| Compound | Space group | System | Method | Remark | ⁹¹Zr principal hyperfine coupling constant of smallest magnitude [MHz] | Intermediate-magnitude principal value of the ⁹¹Zr hyperfine tensor [MHz] | A(⁹¹Zr) principal value (largest in magnitude) [MHz] |
|---|---|---|---|---|---|---|---|
| HfZrO4 | Pc, no. 7 | W atom occupying a Hf lattice site, polar orthorhombic phase, Hf and Zr in alternate (001) planes, charge -2, spin 1, about C1 symmetry, nucleus: Zr with 7 O at 2.04 to 2.27 Å, 3.42 Å from the atom with the most spin | DFT-HSE06 | hardly checked against measurements for such a metal; this charge is never the stable one; the isotropic part is numerically unsure by about 3 MHz; the isotropic part lacks core polarization | -7.15 | -8.14 | -8.91 |